DFT results

Q: What does r2SCAN meta-GGA give for anti-CdI2-type dititanium monoxide?
A: The resistivity temperature coefficient α at 300 K is 0.44 % per K, the 77 K resistivity is 1.1 micro-ohm cm, the electrical resistivity ρ at 300 K of a 8 nm wire oriented along the most favourable of the three axes is 23 micro-ohm cm, the electronic mean free path λ at T = 300 K weighted by contribution to the current is 8.4 nm, the Drude relaxation time at 300 K is 17 fs and the Wiedemann–Franz estimate of κe at T = 300 K is 38 W/m-K.

Task: estimate the r2SCAN meta-GGA result for orthorhombic HoRhGe2 in Immm, #71.
Answer: resistivity temperature coefficient α at 300 K 0.35 % per K, 77 K resistivity 6.9 micro-ohm cm, electrical resistivity ρ at 300 K of a 8 nm wire oriented along the most favourable of the three axes 24 micro-ohm cm, electronic mean free path λ at T = 300 K weighted by contribution to the current 7.6 nm, Drude relaxation time at 300 K 12 fs and Wiedemann–Franz estimate of κe at T = 300 K 20 W/m-K

Q: What does PBEsol + SOC give for ZrTiTe4 in P2/m?
A: The resistivity temperature coefficient α at 300 K is 0.36 % per K, the 77 K resistivity is 9.8 micro-ohm cm, the electrical resistivity ρ at 300 K of a 8 nm wire oriented along the most favourable of the three axes is 65 micro-ohm cm, the electronic mean free path λ at T = 300 K weighted by contribution to the current is 5.1 nm, the Drude relaxation time at 300 K is 9.8 fs and the Wiedemann–Franz estimate of κe at T = 300 K is 13 W/m-K.

Task: estimate the r2SCAN meta-GGA result for tetragonal La2CuSb4 in P-4m2, #115.
Answer: resistivity temperature coefficient α at 300 K 0.34 % per K, 77 K resistivity 5.8 micro-ohm cm, electrical resistivity ρ at 300 K of a 8 nm wire oriented along the most favourable of the three axes 35 micro-ohm cm, electronic mean free path λ at T = 300 K weighted by contribution to the current 7.9 nm, Drude relaxation time at 300 K 8.5 fs and Wiedemann–Franz estimate of κe at T = 300 K 27 W/m-K

Q: What does r2SCAN meta-GGA give for hexagonal Y5Ge3 in P63/mcm, #193?
A: The resistivity temperature coefficient α at 300 K is 0.35 % per K, the 77 K resistivity is 22 micro-ohm cm, the electrical resistivity ρ at 300 K of a 8 nm wire oriented along the most favourable of the three axes is 150 micro-ohm cm, the electronic mean free path λ at T = 300 K weighted by contribution to the current is 4.0 nm, the Drude relaxation time at 300 K is 14 fs and the Wiedemann–Franz estimate of κe at T = 300 K is 5.9 W/m-K.

Task: estimate the r2SCAN meta-GGA result for MnP-type palladium monogermanide.
Answer: resistivity temperature coefficient α at 300 K 0.35 % per K, 77 K resistivity 2.8 micro-ohm cm, electrical resistivity ρ at 300 K of a 8 nm wire oriented along the most favourable of the three axes 25 micro-ohm cm, electronic mean free path λ at T = 300 K weighted by contribution to the current 11 nm, Drude relaxation time at 300 K 12 fs and Wiedemann–Franz estimate of κe at T = 300 K 48 W/m-K

Q: What does DFT (PBEsol) give for Ti5Ge4 in Pnma?
A: The resistivity temperature coefficient α at 300 K is 0.38 % per K, the 77 K resistivity is 12 micro-ohm cm, the electrical resistivity ρ at 300 K of a 8 nm wire oriented along the most favourable of the three axes is 120 micro-ohm cm, the electronic mean free path λ at T = 300 K weighted by contribution to the current is 3.8 nm, the Drude relaxation time at 300 K is 18 fs and the Wiedemann–Franz estimate of κe at T = 300 K is 6.9 W/m-K.

Q: What does PBEsol + SOC give for hexagonal Sc3NiPt2In3 in P-62m, #189?
A: The resistivity temperature coefficient α at 300 K is 0.35 % per K, the 77 K resistivity is 8.3 micro-ohm cm, the electrical resistivity ρ at 300 K of a 8 nm wire oriented along the most favourable of the three axes is 29 micro-ohm cm, the electronic mean free path λ at T = 300 K weighted by contribution to the current is 4.1 nm, the Drude relaxation time at 300 K is 8.4 fs and the Wiedemann–Franz estimate of κe at T = 300 K is 16 W/m-K.

Q: What does PBEsol + SOC give for YPd2Sn in Fm-3m?
A: The resistivity temperature coefficient α at 300 K is 0.34 % per K, the 77 K resistivity is 23 micro-ohm cm, the electrical resistivity ρ at 300 K of a 8 nm wire oriented along the most favourable of the three axes is 110 micro-ohm cm, the electronic mean free path λ at T = 300 K weighted by contribution to the current is 2.0 nm, the Drude relaxation time at 300 K is 2.8 fs and the Wiedemann–Franz estimate of κe at T = 300 K is 7.8 W/m-K.

Task: estimate the r2SCAN meta-GGA result for tetragonal CaCo2Si2 in I4/mmm, #139.
Answer: resistivity temperature coefficient α at 300 K 0.41 % per K, 77 K resistivity 1.1 micro-ohm cm, electrical resistivity ρ at 300 K of a 8 nm wire oriented along the most favourable of the three axes 21 micro-ohm cm, electronic mean free path λ at T = 300 K weighted by contribution to the current 15 nm, Drude relaxation time at 300 K 25 fs and Wiedemann–Franz estimate of κe at T = 300 K 63 W/m-K

Q: What does PBEsol + SOC give for tetragonal Pt5AgSi in P4/mmm, #123?
A: The resistivity temperature coefficient α at 300 K is 0.35 % per K, the 77 K resistivity is 3.3 micro-ohm cm, the electrical resistivity ρ at 300 K of a 8 nm wire oriented along the most favourable of the three axes is 28 micro-ohm cm, the electronic mean free path λ at T = 300 K weighted by contribution to the current is 8.0 nm, the Drude relaxation time at 300 K is 13 fs and the Wiedemann–Franz estimate of κe at T = 300 K is 44 W/m-K.

Task: estimate the PBEsol + SOC result for hexagonal Zr6GaBi2 in P-62m, #189.
Answer: resistivity temperature coefficient α at 300 K 0.36 % per K, 77 K resistivity 7.9 micro-ohm cm, electrical resistivity ρ at 300 K of a 8 nm wire oriented along the most favourable of the three axes 36 micro-ohm cm, electronic mean free path λ at T = 300 K weighted by contribution to the current 8.4 nm, Drude relaxation time at 300 K 25 fs and Wiedemann–Franz estimate of κe at T = 300 K 15 W/m-K

Q: What does r2SCAN meta-GGA give for Y3Co3Si7 in Amm2?
A: The resistivity temperature coefficient α at 300 K is 0.36 % per K, the 77 K resistivity is 13 micro-ohm cm, the electrical resistivity ρ at 300 K of a 8 nm wire oriented along the most favourable of the three axes is 66 micro-ohm cm, the electronic mean free path λ at T = 300 K weighted by contribution to the current is 2.7 nm, the Drude relaxation time at 300 K is 5.5 fs and the Wiedemann–Franz estimate of κe at T = 300 K is 9.7 W/m-K.

Task: estimate the r2SCAN meta-GGA result for cubic ordered Mg0.5Cd0.5Ag in Fm-3m, #225.
Answer: resistivity temperature coefficient α at 300 K 0.35 % per K, 77 K resistivity 0.94 micro-ohm cm, electrical resistivity ρ at 300 K of a 8 nm wire oriented along the most favourable of the three axes 15 micro-ohm cm, electronic mean free path λ at T = 300 K weighted by contribution to the current 22 nm, Drude relaxation time at 300 K 14 fs and Wiedemann–Franz estimate of κe at T = 300 K 160 W/m-K

Task: estimate the PBEsol + SOC result for NiAs-type IrSb.
Answer: resistivity temperature coefficient α at 300 K 0.34 % per K, 77 K resistivity 6.2 micro-ohm cm, electrical resistivity ρ at 300 K of a 8 nm wire oriented along the most favourable of the three axes 37 micro-ohm cm, electronic mean free path λ at T = 300 K weighted by contribution to the current 3.8 nm, Drude relaxation time at 300 K 4.5 fs and Wiedemann–Franz estimate of κe at T = 300 K 26 W/m-K

Q: What does r2SCAN meta-GGA give for orthorhombic AuSn in Pnma, #62?
A: The resistivity temperature coefficient α at 300 K is 0.34 % per K, the 77 K resistivity is 3.4 micro-ohm cm, the electrical resistivity ρ at 300 K of a 8 nm wire oriented along the most favourable of the three axes is 23 micro-ohm cm, the electronic mean free path λ at T = 300 K weighted by contribution to the current is 6.6 nm, the Drude relaxation time at 300 K is 5.2 fs and the Wiedemann–Franz estimate of κe at T = 300 K is 48 W/m-K.

Task: estimate the r2SCAN meta-GGA result for hexagonal LaAuGe in P63mc, #186.
Answer: resistivity temperature coefficient α at 300 K 0.35 % per K, 77 K resistivity 22 micro-ohm cm, electrical resistivity ρ at 300 K of a 8 nm wire oriented along the most favourable of the three axes 170 micro-ohm cm, electronic mean free path λ at T = 300 K weighted by contribution to the current 16 nm, Drude relaxation time at 300 K 19 fs and Wiedemann–Franz estimate of κe at T = 300 K 6.7 W/m-K

Q: What does r2SCAN meta-GGA give for HfTe3 in P21/m?
A: The resistivity temperature coefficient α at 300 K is 0.34 % per K, the 77 K resistivity is 25 micro-ohm cm, the electrical resistivity ρ at 300 K of a 8 nm wire oriented along the most favourable of the three axes is 65 micro-ohm cm, the electronic mean free path λ at T = 300 K weighted by contribution to the current is 3.4 nm, the Drude relaxation time at 300 K is 4.8 fs and the Wiedemann–Franz estimate of κe at T = 300 K is 6.1 W/m-K.

Task: estimate the r2SCAN meta-GGA result for cubic Y3Ni6Ga2 in Im-3m, #229.
Answer: resistivity temperature coefficient α at 300 K 0.36 % per K, 77 K resistivity 16 micro-ohm cm, electrical resistivity ρ at 300 K of a 8 nm wire oriented along the most favourable of the three axes 140 micro-ohm cm, electronic mean free path λ at T = 300 K weighted by contribution to the current 3.5 nm, Drude relaxation time at 300 K 11 fs and Wiedemann–Franz estimate of κe at T = 300 K 7.4 W/m-K

Q: What does DFT (PBEsol) give for orthorhombic Y3Ru4Si12 in Cmce, #64?
A: The resistivity temperature coefficient α at 300 K is 0.39 % per K, the 77 K resistivity is 14 micro-ohm cm, the electrical resistivity ρ at 300 K of a 8 nm wire oriented along the most favourable of the three axes is 170 micro-ohm cm, the electronic mean free path λ at T = 300 K weighted by contribution to the current is 4.1 nm, the Drude relaxation time at 300 K is 11 fs and the Wiedemann–Franz estimate of κe at T = 300 K is 5.9 W/m-K.

Task: estimate the r2SCAN meta-GGA result for hexagonal Hf5Si3 in P63/mcm, #193.
Answer: resistivity temperature coefficient α at 300 K 0.36 % per K, 77 K resistivity 6.0 micro-ohm cm, electrical resistivity ρ at 300 K of a 8 nm wire oriented along the most favourable of the three axes 34 micro-ohm cm, electronic mean free path λ at T = 300 K weighted by contribution to the current 6.6 nm, Drude relaxation time at 300 K 15 fs and Wiedemann–Franz estimate of κe at T = 300 K 20 W/m-K

Q: What does r2SCAN meta-GGA give for tetragonal YCoGa5 in P4/mmm, #123?
A: The resistivity temperature coefficient α at 300 K is 0.36 % per K, the 77 K resistivity is 2.4 micro-ohm cm, the electrical resistivity ρ at 300 K of a 8 nm wire oriented along the most favourable of the three axes is 25 micro-ohm cm, the electronic mean free path λ at T = 300 K weighted by contribution to the current is 12 nm, the Drude relaxation time at 300 K is 15 fs and the Wiedemann–Franz estimate of κe at T = 300 K is 50 W/m-K.

Task: estimate the r2SCAN meta-GGA result for cubic BaPtSn in P213, #198.
Answer: resistivity temperature coefficient α at 300 K 0.34 % per K, 77 K resistivity 8.6 micro-ohm cm, electrical resistivity ρ at 300 K of a 8 nm wire oriented along the most favourable of the three axes 94 micro-ohm cm, electronic mean free path λ at T = 300 K weighted by contribution to the current 14 nm, Drude relaxation time at 300 K 25 fs and Wiedemann–Franz estimate of κe at T = 300 K 18 W/m-K

Q: What does r2SCAN meta-GGA give for cubic TiTa3C4 in Pm-3m, #221?
A: The resistivity temperature coefficient α at 300 K is 0.42 % per K, the 77 K resistivity is 2.0 micro-ohm cm, the electrical resistivity ρ at 300 K of a 8 nm wire oriented along the most favourable of the three axes is 21 micro-ohm cm, the electronic mean free path λ at T = 300 K weighted by contribution to the current is 5.2 nm, the Drude relaxation time at 300 K is 5.8 fs and the Wiedemann–Franz estimate of κe at T = 300 K is 46 W/m-K.

Task: estimate the r2SCAN meta-GGA result for LaNiZnSn2 in P4/nmm.
Answer: resistivity temperature coefficient α at 300 K 0.35 % per K, 77 K resistivity 4.3 micro-ohm cm, electrical resistivity ρ at 300 K of a 8 nm wire oriented along the most favourable of the three axes 36 micro-ohm cm, electronic mean free path λ at T = 300 K weighted by contribution to the current 9.9 nm, Drude relaxation time at 300 K 14 fs and Wiedemann–Franz estimate of κe at T = 300 K 34 W/m-K

Q: What does r2SCAN meta-GGA give for tetragonal LaMg4Ga3 in P4/mmm, #123?
A: The resistivity temperature coefficient α at 300 K is 0.36 % per K, the 77 K resistivity is 2.5 micro-ohm cm, the electrical resistivity ρ at 300 K of a 8 nm wire oriented along the most favourable of the three axes is 29 micro-ohm cm, the electronic mean free path λ at T = 300 K weighted by contribution to the current is 14 nm, the Drude relaxation time at 300 K is 16 fs and the Wiedemann–Franz estimate of κe at T = 300 K is 48 W/m-K.

Task: estimate the r2SCAN meta-GGA result for orthorhombic Ba3Al2Si2 in Immm, #71.
Answer: resistivity temperature coefficient α at 300 K 0.36 % per K, 77 K resistivity 15 micro-ohm cm, electrical resistivity ρ at 300 K of a 8 nm wire oriented along the most favourable of the three axes 53 micro-ohm cm, electronic mean free path λ at T = 300 K weighted by contribution to the current 5.2 nm, Drude relaxation time at 300 K 12 fs and Wiedemann–Franz estimate of κe at T = 300 K 8.3 W/m-K

Task: estimate the r2SCAN meta-GGA result for B2 MgAg.
Answer: resistivity temperature coefficient α at 300 K 0.35 % per K, 77 K resistivity 0.72 micro-ohm cm, electrical resistivity ρ at 300 K of a 8 nm wire oriented along the most favourable of the three axes 13 micro-ohm cm, electronic mean free path λ at T = 300 K weighted by contribution to the current 26 nm, Drude relaxation time at 300 K 18 fs and Wiedemann–Franz estimate of κe at T = 300 K 200 W/m-K

Q: What does r2SCAN meta-GGA give for hexagonal ScAl3 (scandium trialuminide) in P63/mmc, #194?
A: The resistivity temperature coefficient α at 300 K is 0.41 % per K, the 77 K resistivity is 0.90 micro-ohm cm, the electrical resistivity ρ at 300 K of a 8 nm wire oriented along the most favourable of the three axes is 27 micro-ohm cm, the electronic mean free path λ at T = 300 K weighted by contribution to the current is 21 nm, the Drude relaxation time at 300 K is 24 fs and the Wiedemann–Franz estimate of κe at T = 300 K is 67 W/m-K.

Task: estimate the r2SCAN meta-GGA result for BaAuAl2 in Cmcm.
Answer: resistivity temperature coefficient α at 300 K 0.36 % per K, 77 K resistivity 4.5 micro-ohm cm, electrical resistivity ρ at 300 K of a 8 nm wire oriented along the most favourable of the three axes 36 micro-ohm cm, electronic mean free path λ at T = 300 K weighted by contribution to the current 8.0 nm, Drude relaxation time at 300 K 11 fs and Wiedemann–Franz estimate of κe at T = 300 K 28 W/m-K

Task: estimate the r2SCAN meta-GGA result for orthorhombic Zr3ZnC in Cmcm, #63.
Answer: resistivity temperature coefficient α at 300 K 0.37 % per K, 77 K resistivity 9.6 micro-ohm cm, electrical resistivity ρ at 300 K of a 8 nm wire oriented along the most favourable of the three axes 42 micro-ohm cm, electronic mean free path λ at T = 300 K weighted by contribution to the current 3.2 nm, Drude relaxation time at 300 K 8.1 fs and Wiedemann–Franz estimate of κe at T = 300 K 12 W/m-K

Q: What does PBEsol + SOC give for orthorhombic IrIn2 in Fddd, #70?
A: The resistivity temperature coefficient α at 300 K is 0.34 % per K, the 77 K resistivity is 11 micro-ohm cm, the electrical resistivity ρ at 300 K of a 8 nm wire oriented along the most favourable of the three axes is 53 micro-ohm cm, the electronic mean free path λ at T = 300 K weighted by contribution to the current is 3.3 nm, the Drude relaxation time at 300 K is 6.5 fs and the Wiedemann–Franz estimate of κe at T = 300 K is 14 W/m-K.